First-principles data

## Pt$_{4}$Y$_{3}$Ge$_{2}$ (space group C2/m)
r2SCAN results
average Bader charge of Y: 1.82 e
average Bader charge of Pt: -1.37 e
average Bader charge of Ge: 0.01 e

## heptascandium decachloride (space group C2/m)
r2SCAN results
electron band mass: 16.00 m_0

## Ni12ZnSb3 (space group P4/mmm)
r2SCAN results
ω$_{p}$: 2.54 eV
rms band velocity at the Fermi level: 2.09 ×10⁵ m/s
interconnect figure of merit ρλ: 19.6 ×10⁻¹⁶ Ω m²
ħω_p,min: 1.96 eV
maximum plasma frequency: 2.79 eV
ρλ product along the best axis: 15.8 ×10⁻¹⁶ Ω m²

## C$_{19}$H$_{16}$N$_{2}$OS (space group P1)
r2SCAN+rVV10 results
electric field gradient (EFG) V$_{zz}$ at oxygen nuclei: -16.4 ×10²¹ V/m²
O-site field-gradient asymmetry parameter: 0.94
unsigned quadrupole coupling constant (QCC) of O: 10.2 MHz
highest zero-field quadrupole resonance frequency of the O nuclei: 2.71 MHz
electric field gradient (EFG) V$_{zz}$ at sulfur nuclei: -20.1 ×10²¹ V/m²
S-site field-gradient asymmetry parameter: 0.84

## IrLaGeSi$_{2}$ (space group I4mm)
r2SCAN results
average Bader charge of La: 1.58 e
average Bader charge of Ir: -2.04 e
average Bader charge of Ge: -0.51 e
average Bader charge of Si: 0.49 e

## FeY$_{2}$ (space group I4/mmm)
r2SCAN+rVV10 results
Y–Fe nearest-neighbor distance: 2.96 angstrom

## YbCeSi$_{2}$O$_{7}$ (space group C2)
r2SCAN+U results
4f orbital population per Yb atom (occupied states): 13.1
Yb 4f-band center vs. E$_{F}$ (occupied states): -1.69 eV
3p orbital population per Si atom (occupied states): 0.9
Si 3p-band center vs. E$_{F}$ (occupied states): -6.15 eV
2p orbital population per O atom (occupied states): 5.0
O 2p-band center vs. E$_{F}$ (occupied states): -4.49 eV

## Ra$_{3}$P$_{6}$O$_{6}$N$_{8}$ (space group P$\bar{3}$)
HSE06 results
computed electronic band gap: 5.88 eV

## CsGeSbTe3 (space group P21/m)
r2SCAN+rVV10 results
electron band mass: 0.32 m_0

## In$_{3}$Sr (space group Cmcm)
r2SCAN results
intensity reflection coefficient at 450 nm: 69 %
intensity reflection coefficient at 550 nm: 66 %
intensity reflection coefficient at 633 nm: 65 %
intensity reflection coefficient at 650 nm: 65 %

## Ti4C3N (space group R-3m)
r2SCAN results
DOS(E$_{F}$): 0.18 per eV per atom

## stannite ZnCu$_{2}$SiTe$_{4}$ (space group I$\bar{4}$2m)
GW (G₀W₀@r2SCAN) results
QP weight at the VBM: 0.73
Z(CBM): 0.76

## NdNi2Sb2 (space group I4/mmm)
r2SCAN results
average Bader charge of Nd: 1.53 e
average Bader charge of Ni: -0.31 e
average Bader charge of Sb: -0.45 e

## Sr2CaIn2Sb4 (space group C2/m)
r2SCAN+rVV10 results
single-crystal elastic constant C11: 57.5 GPa
single-crystal elastic constant C12: 25.9 GPa
single-crystal elastic constant C13: 16.3 GPa
single-crystal elastic constant C22: 67.3 GPa
single-crystal elastic constant C23: 35.4 GPa
single-crystal elastic constant C33: 58.0 GPa

## InYS$_{3}$ (space group P2$_{1}$/m)
r2SCAN+rVV10 results
computed logarithmic volume derivative of the minimum direct bandgap: 0.13 eV
bulk modulus B: 38.3 GPa

## GaZn$_{2}$Rh$_{2}$ (space group P4/mbm)
r2SCAN results
unscreened Drude plasma energy: 4.77 eV
minimum unscreened plasma energy over polarizations: 2.82 eV
lowest plasmon energy: 13.80 eV
absorptance averaged over the solar spectrum in the opaque limit: 46 %
luminous transmittance of a 10 nm thick film: 31 %
bandwidth of hyperbolic dispersion: 0.77 eV

## RhRuZr$_{2}$ (space group P4/mmm)
r2SCAN results
4d orbital population per Zr atom (occupied states): 2.9
Zr 4d-band center vs. E$_{F}$ (occupied states): -3.12 eV
4d orbital population per Ru atom (occupied states): 7.4
Ru 4d-band center vs. E$_{F}$ (occupied states): -2.90 eV
4d orbital population per Rh atom (occupied states): 8.3
Rh 4d-band center vs. E$_{F}$ (occupied states): -3.38 eV

## LaMgZn4 (space group P6/mmm)
r2SCAN results
single-crystal elastic constant C11: 135 GPa
single-crystal elastic constant C12: 48.0 GPa
single-crystal elastic constant C13: 34.8 GPa
single-crystal elastic constant C33: 108 GPa
single-crystal elastic constant C44: 40.7 GPa

## CoFe$_{8}$ (space group I4/mmm)
r2SCAN + spin-orbit coupling results
MCA constant: 0.11 MJ/m³
MCA energy: 0.0077 meV per magnetic atom
anisotropy field B$_{a}$: 0.10 T
magnetic hardness parameter: 0.14
upper limit of the energy product: 202 kJ/m³
net spin magnetization: 2.57 T

## LiNa$_{2}$B$_{5}$P$_{2}$O$_{14}$ (space group P2$_{1}$/m)
r2SCAN results
formation energy: -2.54 eV/atom

## Cs$_{3}$PCl$_{7}$ (space group P4/mbm)
r2SCAN+rVV10 results
effective mass of holes in the a–b plane: 14 m_0
effective mass of holes in the c direction: 31 m_0

## Zn$_{5}$Zr$_{4}$La (space group P4/mmm)
r2SCAN results
Zr–Zn nearest-neighbor distance: 2.83 angstrom
La–Zn nearest-neighbor distance: 3.25 angstrom

## CuInUSe3 (space group Cmcm)
r2SCAN+rVV10 results
Cu–Se nearest-neighbor distance: 2.42 angstrom
U–Se nearest-neighbor distance: 2.83 angstrom
In–Se nearest-neighbor distance: 3.27 angstrom

## WBaS$_{4}$ (space group I4$_{1}$/a)
r2SCAN+rVV10 results
density: 4.42 g/cc